a bilayer of H-WSTe (Te-W-S from the bottom) on WSe2 midway between AbA BaB and AbA CbC stacking (stacking sequence read from the bottom up, capital letters denote anions, lattice-matched by strain) was studied in DFT (LDA) (remark: not checked against measurements), where its energy relative to AbA BaB stacking equals 43.47 meV per unit cell, its vertical separation between the closest atomic planes of neighboring layers equals 3.461 Å and its change in electrostatic potential from the bottom vacuum to the top vacuum equals -1254.4 mV.
a bilayer of H-MoSTe (S-Mo-Te from the bottom) on MoSe2 in AbA AcA stacking (stacking sequence read from the bottom up, capital letters denote anions, lattice-matched by strain) was studied in HSE06-D3(BJ) on r²SCAN+rVV10 geometries (remark: not checked against measurements; sensitive to the layer spacing, which this method didn't relax), where its energy relative to AbA BaB stacking equals 125.96 meV per unit cell.
Within r²SCAN+rVV10, an antiparallel bilayer of H-MoTe2 with its upper layer shifted 5/6 of the cell's long diagonal from AbA AcA stacking (sites lettered from the bottom, anions in capitals, AbA BaB is at 1/3) (remark: not checked against measurements) is found to have an energy relative to AbA BaB stacking of 67.49 meV per unit cell and a vertical separation between the closest atomic planes of neighboring layers of 4.001 Å.
Within r²SCAN+rVV10, a bilayer of WSSe (S-W-Se from the bottom) with its upper layer shifted 1/6 of the cell's long diagonal from AbA AcA stacking (sites lettered from the bottom, anions in capitals, AbA BaB is at 1/3) (remark: not checked against measurements) is found to have an energy relative to AbA BaB stacking of 44.29 meV per unit cell, a vertical separation between the closest atomic planes of neighboring layers of 3.530 Å and a change in electrostatic potential from the bottom vacuum to the top vacuum of 1381.2 mV.
a bilayer of MoSSe (Se-Mo-S from the bottom) on MoSSe (S-Mo-Se from the bottom) midway between AbA BaB and AbA CbC stacking (atomic planes listed from the bottom, A/B/C for anions and a/b/c for cations) was studied in optB86b-vdW (remark: not checked against measurements; sensitive to the choice of valence shells), where its energy relative to AbA BaB stacking equals 25.81 meV per unit cell and its vertical separation between the closest atomic planes of neighboring layers equals 3.369 Å.
Within r²SCAN+rVV10, a bilayer of H-MoSTe (S-Mo-Te from the bottom) on WSe2 with its upper layer shifted 5/6 of the cell's long diagonal from AbA AcA stacking (sites lettered from the bottom, anions in capitals, strained to a common lattice, AbA BaB is at 1/3) (remark: not checked against measurements) is found to have an energy relative to AbA BaB stacking of 49.56 meV per unit cell, a vertical separation between the closest atomic planes of neighboring layers of 3.502 Å and a change in electrostatic potential from the bottom vacuum to the top vacuum of 1427.0 mV.
Within r²SCAN+rVV10, a bilayer of WSSe (S-W-Se from the bottom) on WSe2 in AbA AcA stacking (stacking sequence read from the bottom up, capital letters denote anions, lattice-matched by strain) (remark: not checked against measurements) is found to have an energy relative to AbA BaB stacking of 71.40 meV per unit cell, a vertical separation between the closest atomic planes of neighboring layers of 3.769 Å and a change in electrostatic potential from the bottom vacuum to the top vacuum of 670.4 mV.
a bilayer of WSSe (Se-W-S from the bottom) on MoSSe (S-Mo-Se from the bottom) in AbA AcA stacking (stacking sequence read from the bottom up, capital letters denote anions, lattice-matched by strain) was studied in optB86b-vdW (remark: not checked against measurements; sensitive to the choice of valence shells), where its energy relative to AbA BaB stacking equals 69.38 meV per unit cell and its vertical separation between the closest atomic planes of neighboring layers equals 3.771 Å.
the MoSe$_2$ (bottom)/WSSe (top) bilayer with stacking sequence AbA CbC and S-W-Se planes in ascending order (stacking sequence read from the bottom up, capital letters denote anions, lattice-matched by strain) was studied in HSE06-D3(BJ) on r²SCAN+rVV10 geometries (remark: not checked against measurements; sensitive to the layer spacing, which this method didn't relax), where its energy relative to AbA BaB stacking equals 20.16 meV per unit cell.
an antiparallel bilayer of WS2 in AbA AcA stacking (atomic planes listed from the bottom, A/B/C for anions and a/b/c for cations) was studied in rev-vdW-DF2 (remark: not checked against measurements; sensitive to the choice of valence shells), where its energy relative to AbA BaB stacking equals 67.94 meV per unit cell and its vertical separation between the closest atomic planes of neighboring layers equals 3.612 Å.
an antiparallel bilayer of MoS2 in AbA CbC stacking (atomic planes listed from the bottom, A/B/C for anions and a/b/c for cations) was studied in optB86b-vdW (remark: not checked against measurements; sensitive to the choice of valence shells), where its energy relative to AbA BaB stacking equals 15.57 meV per unit cell and its vertical separation between the closest atomic planes of neighboring layers equals 3.114 Å.
an antiparallel bilayer of WSe2 with its upper layer shifted 5/12 of the cell's long diagonal from AbA AcA stacking (sites lettered from the bottom, anions in capitals, AbA BaB is at 1/3) was studied in r²SCAN+rVV10 (remark: not checked against measurements), where its energy relative to AbA BaB stacking equals 10.74 meV per unit cell and its vertical separation between the closest atomic planes of neighboring layers equals 3.335 Å.